Computed values

Hf3MoC2Si2 (P3m1), neutral Mo-on-Hf antisite (site 3 of 3), 32-atom cell, from the pure elements; PBEsol; ΔEf: 1.43 eV
RhIr (R-3m, rhombohedral), neutral carbon interstitial (C_i), Rh-rich limit, 32-atom supercell; PET-MAD-S 1.6 (machine-learned potential); ΔEf: 1.67 eV
Pt3SSe3Te2 (Cm, monoclinic), neutral vacant platinum site (Va_Pt) (next to 5 Se and 1 Te), 27-atom cell, chemical potentials of the pure elements; PET-MAD-S 1.6 (machine-learned potential) (remark: doubtful: it includes the strain energy of another functional's geometry); ΔEf: 2.29 eV
AlIn5Sb6 (P3m1, trigonal), neutral lithium interstitial (Li_i), 36-atom cell, chemical potentials of the pure elements; r²SCAN (remark: doubtful); ΔEf: -0.11 eV
Ni3IrSi2 (Pmc2_1, orthorhombic), neutral vacant silicon site (Va_Si) (next to 1 Ir and 8 Ni), 24-atom cell, chemical potentials of the pure elements; r²SCAN; ΔEf: 3.30 eV
Au3K3As2 (R-3m, rhombohedral), neutral vacant potassium site (Va_K) (18-fold site), 32-atom cell, chemical potentials of the pure elements; SevenNet-l3i5 (machine-learned potential); ΔEf: 0.92 eV
ZrTi3Pd12 (P4/mmm), neutral Zr-on-Pd antisite (site 1 of 5), 32-atom cell, from the pure elements; r²SCAN; ΔEf: 2.11 eV
MgB2F8 (C2/m, monoclinic), neutral vacant boron site (Va_B), 33-atom cell, chemical potentials of the pure elements; optPBE-vdW (remark: doubtful: it includes the strain energy of another functional's geometry); ΔEf: 13.26 eV
Sc2GeN (R-3m, rhombohedral), neutral vacant scandium site (Va_Sc), 28-atom cell, chemical potentials of the pure elements; r²SCAN; ΔEf: 3.44 eV
Y2Co2Ga (P4/mbm), neutral Co-on-Ga antisite, 30-atom cell, from the pure elements; r2SCAN+rVV10; ΔEf: 1.78 eV
BiIn3Te4 (I4/mmm, tetragonal), neutral bismuth-on-tellurium antisite defect (Bi_Te) (next to 1 Bi and 5 In), 32-atom cell, chemical potentials of the pure elements; MACE-MPA-0 (machine-learned potential); ΔEf: 0.66 eV
ordered AlP0.5As0.5 (C2, monoclinic), neutral arsenic-on-aluminum antisite defect (As_Al) (next to 1 As and 3 P), 36-atom cell, chemical potentials of the pure elements; PET-OMat-S (machine-learned potential); ΔEf: 2.34 eV
BaCa2LaNi (P4/mmm), neutral Ca-on-La antisite, 30-atom cell, from the pure elements; HSE06 (remark: doubtful: it includes the strain energy of another functional's geometry); ΔEf: 0.42 eV
Pt5Se9Te (P3m1), neutral Se-on-Pt antisite (site 3 of 5), 60-atom cell, from the pure elements; rev-vdW-DF2 (remark: doubtful: it includes the strain energy of another functional's geometry); ΔEf: 1.48 eV
Al2B4N5As (Cm), neutral Al vacancy (site 2 of 2), 24-atom cell, from the pure elements; OFR2 (remark: doubtful: it includes the strain energy of another functional's geometry); ΔEf: 4.85 eV
CrMo4 (I4/m, tetragonal), neutral vacant molybdenum site (Va_Mo), Mo-rich limit, 25-atom supercell; TM (remark: doubtful: it includes the strain energy of another functional's geometry); ΔEf: 3.32 eV
NiPt4RuGe4 (Amm2, orthorhombic), neutral vacant germanium site (Va_Ge) (next to 2 Ni, 4 Pt and 2 Ru), 30-atom cell, chemical potentials of the pure elements; HSE06 (remark: doubtful: it includes the strain energy of another functional's geometry); ΔEf: 2.24 eV
SnZn6Ag6 (C2/m, monoclinic), neutral vacant zinc site (Va_Zn) (site 2 of 3), 26-atom cell, chemical potentials of the pure elements; PET-OMat-S (machine-learned potential); ΔEf: 0.54 eV
TiZrSi (P31m, trigonal), neutral silicon-on-titanium antisite defect (Si_Ti), 27-atom cell, chemical potentials of the pure elements; HSE06 (remark: doubtful: it includes the strain energy of another functional's geometry); ΔEf: 0.97 eV
Ga3Cu3Se2Te4 (Cc, monoclinic), neutral vacant tellurium site (Va_Te) (site 4 of 4), 24-atom cell, chemical potentials of the pure elements; LDA (remark: doubtful: it includes the strain energy of another functional's geometry); ΔEf: 2.57 eV
FeRh2Pt (P4/mmm), neutral Fe-on-Pt antisite, 32-atom cell, from the pure elements; BEEF-vdW (remark: doubtful: it includes the strain energy of another functional's geometry); ΔEf: 0.42 eV
Al11RhLa (P-1, triclinic), neutral lanthanum-on-aluminum antisite defect (La_Al) (next to 12 Al, 1 La and 1 Rh), 26-atom cell, chemical potentials of the pure elements; PBEsol; ΔEf: 0.37 eV
CaSnAs2O8 (C2/m), neutral Ca vacancy, 48-atom cell, from the pure elements; BLYP (remark: doubtful: it includes the strain energy of another functional's geometry); ΔEf: 10.69 eV
Zn3Cu2AuHf3 (P31m, trigonal), neutral hafnium-on-copper antisite defect (Hf_Cu), 27-atom cell, chemical potentials of the pure elements; PET-OMat-S (machine-learned potential); ΔEf: 2.34 eV